Simulation summary

At the DFT-r2SCAN level, C substituting for Si at the (101) twin boundary in C54 TiSi2 (2.49 solute atoms per nm², with a the shortest axis and c the longest) shows a shortest C-Si distance of 1.87 Å, a shortest C-Ti distance of 2.05 Å, a Bader charge of the C solute of -2.31 e and an expansion normal to the boundary, relative to the clean one of 0.07 Å.